r2SCAN run on Sm3NiGaS7 in P6_3, No. 173 finished: θCW without 4f moments = -98 K
r2SCAN run on Ba2Au3Ga6 in P-62m, No. 189 finished: electric field gradient Vzz at Au = -3.62 ×10²¹ V/m², EFG asymmetry parameter η at the Au site = 0.62
r2SCAN run on ζ-MnZn13 finished: second-order elastic constant C46 = -10.3 GPa
r2SCAN+rVV10 run on RbAuI2Br6 in P-1 finished: magnitude of the Au quadrupole coupling constant = 84.8 MHz, highest Au NQR frequency = 43.8 MHz
r2SCAN run on RbPaIrO6 in Imma, No. 74 finished: magnitude of the Ir quadrupole coupling constant = 225 MHz, highest Ir NQR frequency = 113 MHz
HSE06 run on rhombohedral LaAlO3 in R-3c, Mg on Al's site next to interstitial H (remark: a level of Mg_Al–H_i may be missing) finished: metastable (−/2−) double acceptor level above the valence band = 3.35 eV, metastable (−/2−) double acceptor level below the conduction band = 2.11 eV
r2SCAN run on CrAl10 in Fd-3m, No. 227 finished: Curie point Tc = 145 K, mean-field transition temperature TMF = 216 K, Weiss temperature = 216 K, magnon bandwidth = 160 meV
r2SCAN run on Ca4RhSn in C2/c, No. 15 finished: atomic volume = 30.0 Å3/atom
HSE06 + spin-orbit coupling run on Sn0.09375Si0.90625/Ge interface on Si(001) (remark: the electron barrier from the first layer into the second missed its lab check) finished: Ev(Si0.90625Sn0.09375) - Ev(Ge) = -0.737 eV
HSE06 run on m-ZrO2, H interstitial defect paired with an O self-interstitial (remark: shallow levels aren't counted) finished: highest stable charge state = 3 e, lowest stable charge state q_min = -3 e
r2SCAN with HSE06 band edges run on SrAl2O4 in P63, Si on Al's site, site 6c at 0.02 0.34 0.7 finished: (+/−) transition level below the conduction band = 0.19 eV
r2SCAN+rVV10 run on rhombohedral LaSb5O12(10-14)/orthorhombic Y3TaO7(100) interface finished: work of separation = 1.91 J/m2, interface dipole potential step ΔV = 3.04 eV
r2SCAN run on YRuO4 in P2_1/c, No. 14 finished: min. magnon speed = 9.9 km s⁻¹
r2SCAN + spin-orbit coupling run on CrPd5Bi in P4/mmm finished: mL(Cr) with spins along the c direction = 0.025 μ_B, chromium orbital moment m_orb for S ∥ a = 0.043 μ_B
r2SCAN+rVV10 with HSE06 band edges run on HgCd2Te3 in Cmc21, Te vacancy, site 4a at 0 0.17 0.37 finished: no-phonon line energy for hole trapping by the defect in charge state -2 = 0.69 eV
HSE06 run on Sr2CoO4 in Pmmn, No. 59 finished: calculated electronic band gap = 0.00 eV